Calculated properties

formula & space group & functional & hole mass along an axis tilted 3° from [1$\bar{1}$0] [m_0] & hole mass along an axis tilted 7° from [111] [m_0] & hole mass along an axis tilted 25° from [01$\bar{1}$] [m_0] \\
\hline
triclinic AuPaCl$_6$ & P$\bar{1}$ & r²SCAN+rVV10 & 1.4 & 11 & 22 \\